Computed values

Formula & Symmetry & Theory & E_form [eV per atom] \\
\hline
La5Y7 & C2/m & r²SCAN & 0.01 \\
orthorhombic technetium(IV) bromide & #61 & r2SCAN+rVV10 & -0.57 \\
orthorhombic Sc3SbO7 & #20 & r²SCAN & -3.10 \\
tetragonal YbZnN & #129 & r²SCAN & -1.06 \\